Zr6RuO (space group P-1), (1-11) surface by r²SCAN => E_vac − E_F 3.09 eV
YPdIn₂ (space group No. 63), (0 2 1) slab by r²SCAN => E_vac − E_F 3.82 eV
Fe₃Si (space group No. 221), (2 1 1) slab by r²SCAN => E_vac − E_F 4.54 eV
La₂YO₃ (space group No. 164), (10-13) slab by r²SCAN+rVV10 => E_vac − E_F 2.89 eV
TaNb₄S₄ (space group No. 87), (3 1 0) slab by GGA-PBEsol => E_vac − E_F 3.76 eV
Ti₃O (space group No. 180), (10-13) slab by r²SCAN => E_vac − E_F 3.90 eV
Heusler Rh2MnGe (space group Fm-3m), (110) surface by r²SCAN => E_vac − E_F 4.68 eV
MgHfAs₂ (space group No. 166), (10-17) slab by r²SCAN => E_vac − E_F 4.16 eV
TaIr₈ (space group No. 139), (1 1 0) slab by r²SCAN => E_vac − E_F 5.24 eV
Ni₂₄Ir₅ (space group No. 217), (1 1 0) slab by r²SCAN => E_vac − E_F 4.75 eV
WSi (space group P4/mmm), (102) surface by r²SCAN => E_vac − E_F 4.99 eV
SrB₃C₃ (space group No. 223), (3 2 1) slab by r²SCAN => E_vac − E_F 4.12 eV
NaCu₄Cd₂ZnGa₄ (space group No. 127), (1 0 0) slab by r²SCAN => E_vac − E_F 3.93 eV
Ru₄Si₃ (space group No. 62), (0 1 0) slab by r²SCAN => E_vac − E_F 4.79 eV
Cu₆Si (space group No. 166), (10-17) slab by r²SCAN => E_vac − E_F 4.82 eV
CaNi₂Rh₃ (space group No. 191), (21-30) slab, spin-unpolarized by r²SCAN => E_vac − E_F 3.83 eV
HfNiPd (space group P4/nmm), (110) surface, no spin by r²SCAN => E_vac − E_F 4.13 eV
Ni₃Ga₂Al (space group No. 191), (10-13) slab, spin-unpolarized by r²SCAN => E_vac − E_F 4.58 eV
HgGeSe (space group P21/m), (100) surface by r²SCAN+rVV10 => E_vac − E_F 4.32 eV
Lu₅Si₃C (space group No. 193), (10-12) slab by r²SCAN => E_vac − E_F 3.55 eV
Pt₉Al (space group No. 2), (1 2 2) slab by r²SCAN => E_vac − E_F 5.57 eV
Pd₂Cu₈Be₉Pb (space group No. 129), (0 0 1) slab by r²SCAN => E_vac − E_F 4.16 eV
Ni3IrSe8 (space group R-3), (10-11) surface by r²SCAN => E_vac − E_F 5.31 eV
Ni₃Ru₂Al₆ (space group No. 164), (11-20) slab, spin-unpolarized by r²SCAN => E_vac − E_F 4.78 eV